Task: estimate the PET-OMat-S (machine-learned potential) result for orthorhombic SnPb<sub>3</sub>S<sub>3</sub>Se (Pmmm).
Answer: E<sub>f</sub> -0.51 eV per atom

Task: estimate the OFR2 result for tetragonal Sc<sub>2</sub>HfSnC (P4/mmm).
Answer: E<sub>f</sub> -0.77 eV per atom

Task: estimate the MS0 result for Zn4STe3 (Pmm2) (remark: doubtful: it includes the strain energy of another functional's geometry).
Answer: E<sub>f</sub> -0.50 eV per atom

Task: estimate the LDA result for cubic Sr<sub>2</sub>AuSb (Fm-3m).
Answer: E<sub>f</sub> -0.95 eV per atom